Calculated properties

Task: estimate the r2SCAN result for AuAg4Sn (#12) (remark: without LO-TO splitting).
Answer: maximum zone-center phonon frequency (no LO-TO splitting) 144 cm-1

Q: What does DD-r2SCANH give for Sc2AlGaN4 (C2/m) (-1.2% biaxial strain in the (001) plane)?
A: The calculated bandgap is 2.5 eV.

Q: What does PET-OMAD-S (machine-learned potential) give for Ga4PAs3 (#6)?
A: The θ_D from elastic constants is 325.9 K.

Q: What does EAM (force field) give for Ta5Pd2 (#139) (remark: without LO-TO splitting)?
A: The maximum zone-center phonon frequency (no LO-TO splitting) is 158 cm-1.

Task: estimate the HSE06 result for ScZrCu2 (P4mm).
Answer: calculated bandgap 0.0 eV

Task: estimate the GW (G0W0 from r2SCAN) result for Rb3NbSeTe3 (#160) (+2.4% isotropic strain within the (0001) plane).
Answer: calculated lowest direct band-gap energy E_dir 2.740 eV

Q: What does MACE-MPA-0 (machine-learned potential) give for Mg2LiAlSe4 (Cm)?
A: The formation energy from the elements is -1.1 eV/atom.

Task: estimate the r2SCAN result for NiAs-type niobium(II) sulfide (#194) (relaxed from the NiAs structure type).
Answer: density of states N(E) averaged over approximately E_F ± 0.2 eV 0.650 states/eV per atom, average Fermi velocity 5.362 10⁵ m/s, directionally averaged bare plasma frequency 6.325 eV, in-plane Drude plasma frequency 6.452 eV, Drude ħω_p (c-axis component) 6.062 eV and directionally averaged resistivity–mean free path product 7.885 10⁻¹⁶ Ω m²

Task: estimate the PBEsol result for KBaBO3 (#12).
Answer: lowest Γ-point phonon frequency excluding acoustic modes (imaginary reported as negative) 56.08 cm-1, mean electronic dielectric constant ε_∞ 3.197 and orientationally averaged refractive index in the long-wavelength limit 1.788

Task: estimate the PET-OMAD-S (machine-learned potential) result for PbZnSeTe (#9).
Answer: formation energy from the elements -0.4 eV/atom

Q: What does HSE06 give for RuIrGe2 (Pmc21)?
A: The volume is 15 Å3/atom.

Task: estimate the r2SCAN result for BaNi (P63/mmc) (on the lattice of BaPt) (remark: without LO-TO splitting).
Answer: maximum zone-center phonon frequency (no LO-TO splitting) 112 cm-1

Q: What does CHGNet 0.3.0 (machine-learned potential) give for stannite-type copper manganese tin selenide (+1% isotropic strain within the (001) plane)?
A: The volume is 24 Å3/atom.

Q: What does r2SCAN give for L12 TiCo3 (#221) (+2.4% isotropic strain within the (110) plane) (remark: doubtful)?
A: The density of states N(E) averaged over approximately E_F ± 0.2 eV is 0.813 states/eV per atom, the average Fermi velocity is 2.748 10⁵ m/s, the spin polarization P close to the Fermi level is -92.70 %, the highest spin moment of any atom is 1.377 μ_B, the strain energy is 15.01 meV/atom and the average in-plane stress (tensile positive) is 8.356 GPa.

Task: estimate the LDA result for CaHgCl2 (R-3m).
Answer: calculated lowest direct band-gap energy E_dir 3.349 eV

Q: What does r2SCAN+rVV10 give for ZnIn2SnO6 (R3)?
A: The volume is 12 Å3/atom.